DFT results

formula	symmetry	system	functional	remark	result
Al3Ga3B2P8	R3m, No. 160	point defect Se_P (site 1 of 8), site fraction 1/24	HSE06	doubtful: the k-mesh, or the interpolation on it, may be too coarse	calculated widest gap near the Fermi level 0.370 eV; calculated gap between filled and empty levels 0.000 eV; net spin moment of the cell 1 μB; largest spin moment on one atom 0.153 μB
HfTiSi4	Pmma	neutral H interstitial, 48-atom cell, from the pure elements	optB88-vdW	doubtful: it includes the strain energy of another functional's geometry	formation energy 1.17 eV